r²SCAN gives orthorhombic ZrFeAl [#38] (remark: the magnetic order is undecided) a magnetic moment per atom of 0.16 μB/atom.
r²SCAN predicts that the (101) surface of tetragonal W2AlSi3 [#99] has a surface energy γ of 2.48 J m⁻².
r2SCAN, of the electrons alone, at long wavelengths predicts that rhombohedral SrBON [#167] has a birefringence of 0.151 and a RI of 1.891.
r2SCAN+rVV10 predicts that orthorhombic NiRu3Ga4 [#47] has a crystal density of 10.21 g/cm³, a decomposition energy ΔE_d (compound minus competing phases) of 3 meV atom⁻¹, a cohesive energy E_c of 5.04 eV/atom and a DOS at the Fermi level of 0.34 per eV per atom.
HSE gives post-perovskite CaPtO3 a magnetic moment per atom of 0.00 μB/atom.
r²SCAN predicts that rhombohedral HgGa4P4Se [#160] has a formation energy from the elements of -0.44 eV/atom.
Ziman's formula (on r2SCAN's electron-phonon coupling, with PBEsol's spin-orbit correction) gives orthorhombic Ba2Ag2Sn [#71] (spin-orbit: if heavy) a d ln ρ_e-ph/dT at room temperature (r2SCAN, SOC-corrected where applicable) of 0.339 % per K.
an independent-particle absorption spectrum (r2SCAN, shifted to HSE06's gap) predicts that tetragonal Ga2GeTe [#122] (gap: HSE06, wavelength: 589, thickness: 500) has a theoretical optical absorption edge minus bandgap of 0.10 eV, a n(589 nm) of 4.77 and a birefringence (λ = 589 nm) of 0.024.
Boltzmann equation in r2SCAN+U gives monoclinic Ba2CaCoNb2F14 [#15] a r2SCAN+U average phonon linewidth-to-frequency ratio at room temperature of 9.6 %.
r²SCAN gives the (21-34) surface of rhombohedral Th3UN6 [#148] an ionization energy of 3.18 eV.
r²SCAN gives orthorhombic Pr3Ni4Si4 [#71] a crystal density of 6.47 g/cm³, a decomposition energy ΔE_d (compound minus competing phases) of 0 meV atom⁻¹ and a DOS at the Fermi level of 0.73 per eV per atom.
r²SCAN predicts that trigonal BaPt2O6 [#162] has a shear modulus μ of 34 GPa and a Young's modulus E of 91 GPa.
a photodiode's simulation (drift-diffusion, with HSE06's gap and AMSET on r2SCAN's bands) predicts that triclinic Rb4In2S5 [#2] has a photodiode 3 dB bandwidth of 0.58 GHz, a bandwidth × quantum efficiency of 0.57 GHz, a photodiode saturation current density of 12.4 A/cm² and a quantum efficiency at a wavelength of 355 nm of 98 %.
r2SCAN's bands fitted to HSE06's (with spin-orbit coupling) gives trigonal tungsten sulfoselenide [#164] a HSE06+SOC band gap of the bands used of 1.39 eV.
r2SCAN+rVV10 gives monoclinic TlTaCl6 [#15] a crystal density of 4.81 g/cm³, a decomposition energy ΔE_d (compound minus competing phases) of -54 meV atom⁻¹ and a cohesive energy E_c of 3.89 eV/atom.
r²SCAN predicts that WNiB2 [Pnma] has a 300 K resistivity of 8-nm-wide square nanowires calculated with the r²SCAN functional of 45.1 μΩ-cm.
r²SCAN predicts that the (11-20) surface of rhombohedral ErBiO3 [#161] (remark: perhaps lowered by a distortion) has a surface energy γ of 0.95 J m⁻².
r2SCAN, from the Fermi surface gives orthorhombic BaLaCu10 [#47] an average plasma frequency ω_p of 4.23 eV.
r²SCAN gives La2PbSi2 [Cmmm] a volume per atom of 26.2 Å^3/atom.
r²SCAN predicts that monoclinic PmS2 [#14] (remark: 4f moments left out) has a magnetic moment per atom of 0.00 μB/atom.
a fit to the RPA's screening (on r2SCAN's bands) gives orthorhombic BaAu2SiSe4 [#20] an inverse screening length μ of 1.23 Å⁻¹.
r²SCAN gives monoclinic rubidium molybdate a formation energy from the elements of -2.27 eV/atom. In experiments on it, the formation enthalpy is -1493.7 kJ/mol.
Meep, on r2SCAN gives Ni5O4(AsO4)2 [C2/m] a wire-grid polarizer extinction ratio at 365 nm of 10.1 dB and a wire grid polarizer transmission (365 nm) of 73 %.
r²SCAN gives the (001) surface of orthorhombic Y5Au2Si2 [#64] a work function Φ of 2.98 eV.